Hg3Sb2I2 in No. 2; r2SCAN+D3(BJ); atomic volume 35.7 A^3/atom
YTeH in No. 187, uniaxial strain ∥ [0001]: -3.6%; PBEsol; atomic volume 18.4 A^3/atom
InNaAg2Br4 in No. 10; SevenNet-l3i5 (machine-learned potential) (remark: doubtful: it relaxed to a cell whose proportions differ from the given one's by over 8%); atomic volume 29.5 A^3/atom
Zn4Ag3Co in No. 123; PBEsol; atomic volume 14.2 A^3/atom
ordered Ga0.4Al0.6Sb in No. 119; PBEsol; atomic volume 28.9 A^3/atom
In3Au3Pd2 in No. 189; HSE06; atomic volume 18.4 A^3/atom
Co3Ti2Sc in No. 123; HSE06; atomic volume 13.6 A^3/atom
ordered Sn0.125Si0.875 in No. 121, external pressure of 4 GPa; GFN1-xTB (tight binding); atomic volume 22.0 A^3/atom